Simulation summary

gaseous Zr(GeH3)(NMe2)3
functional: PBE0-D3(BJ)
Zr-Ge bond length (central atom to ligand): 2.786 Å
Zr-N bond length (central atom to ligand): 2.021 Å
intrinsic atomic orbital charge on the central Zr: 1.23 e
Bader charge of the central Zr atom: 2.21 e

gaseous Zr(GeH3)Cl3
functional: PBE0-D3(BJ)
Zr-Ge bond length (central atom to ligand): 2.737 Å
Zr-Cl bond length (central atom to ligand): 2.313 Å
intrinsic atomic orbital charge on the central Zr: 1.18 e
Bader charge of the central Zr atom: 2.15 e